Simulation summary

At the B3LYP-D4/C-PCM level, the intermediate in the aqueous cleavage of the Ga-N bond of Ga(NH2)2(NH3)-NHGa(NH2)2(NH3) (a cluster model of GaN) by H2O2 (keeping its O-O bond) (3 further explicit waters, etchant at 1 mol/L, a path on which the metal first binds the new group; at this point: with the bond whole and a new group other than water on the metal) shows a Ga–N_LG distance (LG: leaving group) of 2.062 Å.
According to B3LYP-D4/C-PCM, the intermediate in the aqueous cleavage of the Ga-N bond of GaF2(H2O)-NHGa(OH)2(H2O) (a cluster model of GaN) by HF with H3O⁺ (3 further explicit waters, etchant at 1 mol/L, its parts already together, a path on which the metal first binds the new group; at this point: with the bond whole and a new group other than water on the metal) has a Ga–N_LG distance (LG: leaving group) of 1.972 Å.